| Crystal | Symmetry | System | Theory | Density of states within about 0.2 eV of the Fermi energy [states/eV per atom] |
|---|---|---|---|---|
| TiMo | Cmmm | (010) surface, 4.6 Å film | r2SCAN | 1.163 |
| Al | - | (110) film, thickness t ≈ 10 Å | LDA | 0.499 |